Compound & Space group & System & Theory & Remark & Result \\
\hline
zincblende indium(III) phosphide & - & Sn interstitial defect, in the lowest form on its migration path & r2SCAN meta-GGA & a rival form or path lies close; this method missed its lab check & lowest principal value of the elastic dipole (positive if it expands the crystal) (charge 0) 6.9 eV; middle principal value of the elastic dipole (positive if it expands the crystal) (charge 0) 15.8 eV; highest principal value of the elastic dipole (positive if it expands the crystal) (charge 0) 23.0 eV \\
wurtzite gallium(III) nitride & - & complex formed by a Fe-on-Ga substitution and a Ge-on-Ga substitution, in its lowest form at each charge & HSE06 hybrid DFT & not checked against measurements & lowest principal value of the elastic dipole (positive if it expands the crystal) (charge +1, Fermi level at the valence band top) -1.6 eV; middle principal value of the elastic dipole (positive if it expands the crystal) (charge +1, Fermi level at the valence band top) 0.9 eV; highest principal value of the elastic dipole (positive if it expands the crystal) (charge +1, Fermi level at the valence band top) 1.2 eV \\
bixbyite scandium(III) oxide & - & Be interstitial defect, in the lowest form on its migration path & r2SCAN meta-GGA & not checked against measurements & lowest principal value of the elastic dipole (positive if it expands the crystal) (charge +2, Fermi level at the valence band top) 7.9 eV; middle principal value of the elastic dipole (positive if it expands the crystal) (charge +2, Fermi level at the valence band top) 8.6 eV; highest principal value of the elastic dipole (positive if it expands the crystal) (charge +2, Fermi level at the valence band top) 12.1 eV \\
β-silicon nitride & - & complex formed by a C-on-Si substitution and a C-on-Si substitution, in its lowest form at each charge & r2SCAN meta-GGA & the pair may not be bound; not checked against measurements & lowest principal value of the elastic dipole (positive if it expands the crystal) (charge 0) -23.5 eV; middle principal value of the elastic dipole (positive if it expands the crystal) (charge 0) -16.2 eV; highest principal value of the elastic dipole (positive if it expands the crystal) (charge 0) -7.8 eV \\
monoclinic zirconium oxide & - & complex formed by a N-on-O substitution and a Ti-on-Zr substitution, in its lowest form at each charge & r2SCAN meta-GGA & not checked against measurements & lowest principal value of the elastic dipole (positive if it expands the crystal) (charge +3, Fermi level at the valence band top) -7.5 eV; middle principal value of the elastic dipole (positive if it expands the crystal) (charge +3, Fermi level at the valence band top) 0.3 eV; highest principal value of the elastic dipole (positive if it expands the crystal) (charge +3, Fermi level at the valence band top) 6.2 eV \\
theta-aluminium oxide & - & Ga interstitial defect, in the lowest form on its migration path & r2SCAN meta-GGA & a rival form or path lies close; not checked against measurements & lowest principal value of the elastic dipole (positive if it expands the crystal) (charge +3, Fermi level at the valence band top) 9.8 eV; middle principal value of the elastic dipole (positive if it expands the crystal) (charge +3, Fermi level at the valence band top) 22.0 eV; highest principal value of the elastic dipole (positive if it expands the crystal) (charge +3, Fermi level at the valence band top) 24.6 eV \\
silicon-I & - & complex formed by substitutional Sn and substitutional Te, in its lowest form at each charge & r2SCAN meta-GGA & - & lowest principal value of the elastic dipole (positive if it expands the crystal) (charge 0) 8.6 eV; middle principal value of the elastic dipole (positive if it expands the crystal) (charge 0) 15.5 eV; highest principal value of the elastic dipole (positive if it expands the crystal) (charge 0) 15.5 eV \\
rhombohedral perovskite lanthanum aluminum oxide & - & Ca interstitial defect, in the lowest form on its migration path & GGA-PBEsol & rough, as the host's stress is far from linear; a rival form or path lies close; not checked against measurements & lowest principal value of the elastic dipole (positive if it expands the crystal) (charge +2, Fermi level at the valence band top) 21.0 eV; middle principal value of the elastic dipole (positive if it expands the crystal) (charge +2, Fermi level at the valence band top) 26.8 eV; highest principal value of the elastic dipole (positive if it expands the crystal) (charge +2, Fermi level at the valence band top) 42.0 eV \\
zincblende zinc(II) sulfide & F4̄3m & As interstitial defect, in the lowest form on its migration path & GGA-PBEsol & a rival form or path lies close; not checked against measurements & lowest principal value of the elastic dipole (positive if it expands the crystal) (charge -1, Fermi level at the valence band top) 11.6 eV; middle principal value of the elastic dipole (positive if it expands the crystal) (charge -1, Fermi level at the valence band top) 13.5 eV; highest principal value of the elastic dipole (positive if it expands the crystal) (charge -1, Fermi level at the valence band top) 16.7 eV \\
wurtzite zinc(II) oxide & - & Re-on-Zn substitution, in its lowest form at each charge & r2SCAN meta-GGA & not checked against measurements & lowest principal value of the elastic dipole (positive if it expands the crystal) (charge +3, Fermi level at the valence band top) 13.1 eV; middle principal value of the elastic dipole (positive if it expands the crystal) (charge +3, Fermi level at the valence band top) 19.6 eV; highest principal value of the elastic dipole (positive if it expands the crystal) (charge +3, Fermi level at the valence band top) 19.6 eV \\
alpha-quartz silicon dioxide & P3₂21 & complex formed by a C-on-O substitution and a K interstitial defect, in its lowest form at each charge & DD-r2SCAN & not checked against measurements & lowest principal value of the elastic dipole (positive if it expands the crystal) (charge -1, Fermi level at the valence band top) 4.4 eV; middle principal value of the elastic dipole (positive if it expands the crystal) (charge -1, Fermi level at the valence band top) 5.0 eV; highest principal value of the elastic dipole (positive if it expands the crystal) (charge -1, Fermi level at the valence band top) 10.7 eV \\
hexagonal germanium oxide & - & Zr interstitial defect, in the lowest form on its migration path & GGA-PBEsol & a rival form or path lies close; not checked against measurements & lowest principal value of the elastic dipole (positive if it expands the crystal) (charge +4, Fermi level at the valence band top) -4.8 eV; middle principal value of the elastic dipole (positive if it expands the crystal) (charge +4, Fermi level at the valence band top) -0.3 eV; highest principal value of the elastic dipole (positive if it expands the crystal) (charge +4, Fermi level at the valence band top) 5.2 eV \\
hafnon (hafnium orthosilicate) & - & Sb interstitial defect, in the lowest form on its migration path & GGA-PBEsol & a rival form or path lies close; not checked against measurements & lowest principal value of the elastic dipole (positive if it expands the crystal) (charge -1, Fermi level at the valence band top) 10.0 eV; middle principal value of the elastic dipole (positive if it expands the crystal) (charge -1, Fermi level at the valence band top) 29.7 eV; highest principal value of the elastic dipole (positive if it expands the crystal) (charge -1, Fermi level at the valence band top) 50.2 eV \\
monoclinic hafnium dioxide & - & complex formed by a Si-on-Hf substitution and a Sr-on-Hf substitution, in its lowest form at each charge & DD-r2SCAN & not checked against measurements & lowest principal value of the elastic dipole (positive if it expands the crystal) (charge -2, Fermi level at the valence band top) 0.6 eV; middle principal value of the elastic dipole (positive if it expands the crystal) (charge -2, Fermi level at the valence band top) 21.1 eV; highest principal value of the elastic dipole (positive if it expands the crystal) (charge -2, Fermi level at the valence band top) 27.3 eV \\
C & Fd-3m & O on C's site next to a vacancy of C, in its lowest form at each charge & r2SCAN meta-GGA & the spin is unsure & lowest principal value of the elastic dipole (positive if it expands the crystal) (charge -1, Fermi level at the valence band top) -5.2 eV; middle principal value of the elastic dipole (positive if it expands the crystal) (charge -1, Fermi level at the valence band top) 5.1 eV; highest principal value of the elastic dipole (positive if it expands the crystal) (charge -1, Fermi level at the valence band top) 19.6 eV \\
4H-silicon carbide & - & complex formed by an Al-on-Si substitution and a Sc-on-Si substitution, in its lowest form at each charge & HSE06 hybrid DFT & the pair may not be bound; not checked against measurements & lowest principal value of the elastic dipole (positive if it expands the crystal) (charge -2, Fermi level at the valence band top) 18.7 eV; middle principal value of the elastic dipole (positive if it expands the crystal) (charge -2, Fermi level at the valence band top) 19.9 eV; highest principal value of the elastic dipole (positive if it expands the crystal) (charge -2, Fermi level at the valence band top) 21.6 eV \\
zinc-blende AlAs & F-43m & Zn on Al's site next to a vacancy of Al, in the lowest form on its migration path & r2SCAN meta-GGA & the pair may not be bound; a rival form or path lies close; not checked against measurements & lowest principal value of the elastic dipole (positive if it expands the crystal) (charge -4, Fermi level at the valence band top) -3.0 eV; middle principal value of the elastic dipole (positive if it expands the crystal) (charge -4, Fermi level at the valence band top) -2.8 eV; highest principal value of the elastic dipole (positive if it expands the crystal) (charge -4, Fermi level at the valence band top) -2.5 eV \\
CuAu-I ordered InGaAs2 & P-4m2 & Cr on Ga's site, an ordered alloy, in its lowest form at each charge & DD-r2SCAN & not checked against measurements & lowest principal value of the elastic dipole (positive if it expands the crystal) (charge 0) -2.3 eV; middle principal value of the elastic dipole (positive if it expands the crystal) (charge 0) -1.9 eV; highest principal value of the elastic dipole (positive if it expands the crystal) (charge 0) 4.4 eV \\
HZO & Pc & complex formed by a C-on-O substitution and a Sc-on-Hf substitution, an ordered alloy, in its lowest form at each charge & DD-r2SCAN & not checked against measurements & lowest principal value of the elastic dipole (positive if it expands the crystal) (charge -1, Fermi level at the valence band top) -1.9 eV; middle principal value of the elastic dipole (positive if it expands the crystal) (charge -1, Fermi level at the valence band top) 15.6 eV; highest principal value of the elastic dipole (positive if it expands the crystal) (charge -1, Fermi level at the valence band top) 17.5 eV \\
alpha-calcium fluoride & - & complex formed by a Na-on-Ca substitution and an Y-on-Ca substitution, in its lowest form at each charge & r2SCAN meta-GGA & the supercell may bias an open shell's anisotropy; not checked against measurements & lowest principal value of the elastic dipole (positive if it expands the crystal) (charge +1, Fermi level at the valence band top) -2.5 eV; middle principal value of the elastic dipole (positive if it expands the crystal) (charge +1, Fermi level at the valence band top) 2.4 eV; highest principal value of the elastic dipole (positive if it expands the crystal) (charge +1, Fermi level at the valence band top) 3.0 eV \\
BN & F-43m & interstitial Pd, in the lowest form on its migration path & GGA-PBEsol & not checked against measurements & lowest principal value of the elastic dipole (positive if it expands the crystal) (charge 0) 39.7 eV; middle principal value of the elastic dipole (positive if it expands the crystal) (charge 0) 43.8 eV; highest principal value of the elastic dipole (positive if it expands the crystal) (charge 0) 76.0 eV \\
anatase titania & I4₁/amd & K interstitial defect, in the lowest form on its migration path & GGA-PBEsol & not checked against measurements & lowest principal value of the elastic dipole (positive if it expands the crystal) (charge +1, Fermi level at the valence band top) 3.7 eV; middle principal value of the elastic dipole (positive if it expands the crystal) (charge +1, Fermi level at the valence band top) 20.2 eV; highest principal value of the elastic dipole (positive if it expands the crystal) (charge +1, Fermi level at the valence band top) 28.2 eV \\
wurtzite AlN & P63mc & S on N's site next to Si on Al's site, in its lowest form at each charge & DD-r2SCAN & not checked against measurements & lowest principal value of the elastic dipole (positive if it expands the crystal) (charge +1, Fermi level at the valence band top) 9.2 eV; middle principal value of the elastic dipole (positive if it expands the crystal) (charge +1, Fermi level at the valence band top) 11.4 eV; highest principal value of the elastic dipole (positive if it expands the crystal) (charge +1, Fermi level at the valence band top) 22.5 eV \\
zincblende gallium(III) arsenide & F4̄3m & complex formed by a Te-on-As substitution and a H interstitial defect, in its lowest form at each charge & HSE06 hybrid DFT & - & lowest principal value of the elastic dipole (positive if it expands the crystal) (charge 0) 6.6 eV; middle principal value of the elastic dipole (positive if it expands the crystal) (charge 0) 6.6 eV; highest principal value of the elastic dipole (positive if it expands the crystal) (charge 0) 7.2 eV \\